Calculated properties

Ca$_{2}$LaO$_{6}$Ta (C2/m) (+2.25% shear strain between [100] and [010]) was studied in HSE06, where its calculated band gap equals 4.67 eV.
Within HSE06, Al$_{2}$In$_{3}$P$_{3}$Sb$_{2}$ (R3m) is found to have a calculated band gap of 0.19 eV.
Within r²SCAN, AlAs$_{2}$Ga$_{2}$P (P3m1) is found to have a calculated band gap of 1.54 eV.
AgSSb (Pmn2$_{1}$) was studied in WC, where its calculated band gap equals 0.00 eV.
Within HSE06+D3(BJ), AtLaSe (R$\bar{3}$m) is found to have a calculated band gap of 2.93 eV.
Within PBEsol+D3(BJ)+SOC, Al$_{3}$InP$_{2}$Sb$_{2}$ (R3m) (+1.5% biaxial strain in the (0001) plane, other dimensions held) is found to have a calculated band gap of 0.26 eV.
Within HSE06, CaGePtSi$_{2}$ (I4mm) (on the lattice of CaNiGeSi2) is found to have a calculated band gap of 0.00 eV.
GaSc$_{3}$Zn$_{2}$ (P$\bar{3}$m1) (+1.6% biaxial strain in the (0001) plane) was studied in HSEsol+SOC, where its calculated band gap equals 0.00 eV.
GaOPS$_{3}$ (P1) was studied in HSE06, where its calculated band gap equals 4.17 eV.
Within GGA-PBEsol, AgCdGeNaSe$_{4}$ (I$\bar{4}$) (+1% uniaxial strain along [100], other dimensions held) is found to have a calculated band gap of 0.71 eV.
rock-salt tantalum carbide (Fm$\bar{3}$m) (+1.6% biaxial strain in the (110) plane) was studied in GGA-PBEsol, where its calculated band gap equals 0.00 eV.
Within GLLB-SC, CaF$_{4}$Hg (P4/mmm) (1 + 1 superlattice) is found to have a calculated band gap of 5.17 eV.